DFT results

rocksalt calcium monotelluride [Fm-3m] (pressurized to 1 GPa) was studied in HSE06@PBE, where its theoretical lowest direct bandgap equals 3.520 eV.

PbSb2O6-type CaSb2O6 [P-31m] was studied in GGA-PBEsol, where its elastic modulus C<sub>33</sub> equals 107.8 GPa, its elastic modulus C<sub>44</sub> equals 44.62 GPa, its Poisson's ratio (Voigt–Reuss–Hill average) equals 0.282, its aggregate compressional wave velocity V<sub>P</sub> equals 5.819 km/s, its speed of sound (shear waves, polycrystal) equals 3.203 km/s and its Debye temperature from elastic constants equals 447.2 K.

Within GGA-PBEsol, Cs2Sb2Al2O7 [P-3m1] is found to have a volume of 19.4 Å^3/atom.

Within GGA-PBEsol, ScGaN<sub>2</sub> [R-3m] (+0.5% equibiaxial strain in (0001)) is found to have a speed of sound (shear waves, polycrystal) of 4.203 km/s and a Debye temperature from elastic constants of 641.0 K.

TaW<sub>3</sub> [Pm-3m] (lattice parameters set to TaCo<sub>3</sub> values) was studied in revPBE, where its density of electronic states g(E) within roughly 0.2 eV on either side of the Fermi level equals 0.884 states/eV per atom and its average v<sub>F</sub> equals 5.332 10⁵ m/s.

Within r²SCAN, RuO2 [P42/mnm] (+1.5% biaxial strain in the (001) plane) is found to have a density of electronic states g(E) within roughly 0.2 eV on either side of the Fermi level of 0.525 states/eV per atom, an E<sub>strained</sub> − E<sub>unstrained</sub> of 6.240 meV per atom and a half-trace of the in-plane stress tensor (compression negative) of 6.238 GPa.

L21 ScPd<sub>2</sub>Al was studied in GGA-PBEsol, where its density of electronic states g(E) within roughly 0.2 eV on either side of the Fermi level equals 0.476 states/eV per atom, its average v<sub>F</sub> equals 6.336 10⁵ m/s, its arithmetic mean of the Voigt and Reuss shear moduli equals 42.30 GPa, its VRH Young's modulus equals 115.7 GPa, its elastic modulus C<sub>11</sub> equals 181.0 GPa and its elastic modulus C<sub>12</sub> equals 128.2 GPa.

Within GGA-PBEsol, half-Heusler LuNiSb [F-43m] (remark: doubtful: the gap is so narrow that the bands may be inverted) is found to have a conduction-band effective mass of 0.69 m₀.